TaMoS4 in Pc, two-dimensional (2D) nanosheet, thickness of 2 layers / DFT-LDA / density of states within about 0.2 eV of the Fermi level 0.459 states/eV per atom
Ca2CuO3 in Immm, (100) facet, 4.8 Å thick film / r²SCAN / density of states within about 0.2 eV of the Fermi level 0.304 states/eV per atom
Y3AuAl3Ge2 in P-62m, (10-10) facet, 6.0 Å thick film / r2SCAN+SOC / work function 2.95 eV
MnAl2Ge in Cmcm, (001) facet, 3.9 Å thick film / HSE (remark: doubtful) / work function 4.05 eV
Ga3As2Sb in R3, V_Ga (q = 0) center (site 1 of 4), 24-atom simulation cell, with respect to the elemental phases / AM05 (remark: doubtful: it includes the strain energy of another functional's geometry) / formation energy 2.12 eV
cinnabar-type HgO, Ga_Hg center, on 1 of 12 sublattice sites / r2SCAN+D3(BJ) / lattice constant a 3.501 Å / lattice constant c 8.649 Å / mean distance from the doped site to its 2 nearest neighbours 1.847 Å / change in volume per atom -3.779 %
Cd2HgZn3Se6 in Cm, Cl_Se center (next to 1 Cd, 2 Hg and 1 Zn), on 1 of 18 sublattice sites / HSE / substitution energy 0.70 eV
half-Heusler NbCoGe, (110) facet, 18.0 Å thick film / r2SCAN+rVV10 (remark: doubtful: it includes the strain energy of another functional's geometry) / surface energy 2.93 J/m²
Ru4Pd4SbAs3 in P-43m / GGA-PBEsol / longitudinal speed of sound in a polycrystal 5.246 km/s / transverse speed of sound in a polycrystal 2.529 km/s / elastic Debye temperature 334.4 K
NbIr5Ga4 in P4/mmm, (110) facet, 8.3 Å thick film / SOGGA (remark: doubtful: it includes the strain energy of another functional's geometry) / surface energy 2.24 J/m²
GaAlN2 in Pna21, (010) surface, 12.6 Å film / r²SCAN / mean distance to the nearest neighbour 1.867 Å / distance between the film's outermost nuclei 11.06 Å / shortest distance between two atoms 1.781 Å
AuCuSi in F-43m, (110) facet, 10.1 Å thick film / r2SCAN+rVV10+SOC (remark: doubtful) / density of states within about 0.2 eV of the Fermi level 0.378 states/eV per atom